At the RPBE+D4 level, Mn diffusion along the coherent interface of Cu(111) with two sheets of h-BN (lattices matched 1:1 by surface cells, in-plane rotation 0°, BN lattice strained to fit by 0.7% and 0.7%) (remark: the same calculation in r2SCAN missed its lab check; an idealized interface) shows a segregation energy from its most stable site in bulk Cu (negative if bound) of -0.15 eV.
At the r²SCAN level, Ta impurity at the Σ17 (410)/[001] symmetric tilt boundary of fcc Cu (areal solute density 1.26 atoms/nm²) (remark: this method missed its lab check) shows a segregation energy from its most stable site in bulk Cu (negative if bound) (most stable site) of -1.09 eV.